DFT results

According to RPBE, monoclinic ScInO₃ in C2/m has a hole effective mass (harmonic mean over directions) of 2.774 m0.
At the SCAN level, trigonal ReWS₂Se₂ in P3m1 (6 GPa) shows an electronic density of states near the Fermi level (within about 0.2 eV) of 0.382 states/eV per atom.